First-principles data

NiAuGa (Cmcm); r2SCAN; energy of formation -0.22 eV/atom
Y8As3PS4 (R-3m); r2SCAN; energy of formation -2.09 eV/atom
Bi₂Ta₆O₁₉ (P6₃/mcm); r2SCAN; energy of formation -2.65 eV/atom
K₄TlNp₃Se₈ (R3̄m); r²SCAN+rVV10; energy of formation -1.55 eV/atom
Mg4Ni3Sn8 (P-4m2); r2SCAN; energy of formation -0.09 eV/atom
BaCaSc2F10 (I4/mmm); r2SCAN; energy of formation -4.26 eV/atom
AgZnPS₄ (I4̄); r2SCAN; energy of formation -0.47 eV/atom
TaCoZn₂ (P4mm); r2SCAN; energy of formation -0.06 eV/atom
Bi₂ZnCrO₆ (Cm); r²SCAN+U; energy of formation -1.61 eV/atom
AlPS₄ (I4̄); r2SCAN; energy of formation -0.68 eV/atom
NbPd₁₄Zn (P4/mmm); r2SCAN; energy of formation -0.23 eV/atom
K₂AuBr₇ (I4/mmm); r²SCAN+rVV10; energy of formation -0.84 eV/atom
Ba₂AuGa (P2₁/m); r2SCAN; energy of formation -0.59 eV/atom
LaCoGe3 (Cmmm); r2SCAN; energy of formation -0.50 eV/atom
AcRhSbO₆ (P3̄1c); r2SCAN; energy of formation -2.00 eV/atom
CaRhIn₂ (Cmcm); r2SCAN; energy of formation -0.63 eV/atom
CsLi₂Cu₂Br₆ (C2/m); r²SCAN+U+rVV10; energy of formation -1.21 eV/atom
Ti₄CuC₂S (P6̄m2); r2SCAN; energy of formation -0.93 eV/atom
MgRh6Ge4 (P-6m2); r2SCAN; energy of formation -0.57 eV/atom
Sc₂InSn₃ (I4₁/amd); r2SCAN; energy of formation -0.49 eV/atom
Mg₉InBi₂ (P4/mmm); r2SCAN; energy of formation -0.12 eV/atom
Zn₃In₂O₆ (R3m); r2SCAN; energy of formation -1.65 eV/atom
Sr₃Pt₂Sn₂ (Pbcm); r2SCAN; energy of formation -0.93 eV/atom
BaMg (Imma); r2SCAN; energy of formation -0.03 eV/atom
Fr₂Np₂S₅ (Cmce); r²SCAN+rVV10; energy of formation -1.71 eV/atom
Cs2CuScI6 (Fm-3m); r²SCAN+rVV10; energy of formation -1.30 eV/atom
Pd₈CuIn₂ (C2/m); r2SCAN; energy of formation -0.33 eV/atom
CuInZrS₃ (P2₁/m); r2SCAN; energy of formation -1.09 eV/atom
Ta₂Cr₃Si (P6₃/mmc); r2SCAN; energy of formation -0.28 eV/atom
LaCu₃Ni₄O₁₂ (Im3̄); r²SCAN+U; energy of formation -1.21 eV/atom
AgCd₂AlS₄ (I4̄2m); r2SCAN; energy of formation -0.86 eV/atom
Hf₂Ru₅InB₂ (P4/mbm); r2SCAN; energy of formation -0.60 eV/atom